| Crystal | Case | Method | Remark | log k (base 10, k in s⁻¹) for the surface reaction from the adsorbed state at 250 °C |
|---|---|---|---|---|
| amorphous SiO2 with 4.1 OH per nm² | reaction O-H* + AlMe2(OiPr) → O-AlMe(OiPr)* + CH4 (AlMe2(OiPr) = isopropoxodimethylaluminium) at a full inhibitor layer of acetic acid (bound by AcOH + OH* → C2H3O2* + H2O; 3.4 per nm²), 1.45 nm² cell, gas at 10 Pa | transition-state theory on HSE06-D3(BJ)//r2SCAN+rVV10 | not checked against measurements; an unconfirmed saddle; one patch of a glass that a learned potential made; the slab has a lower form; with estimated vibrations | 2.3 |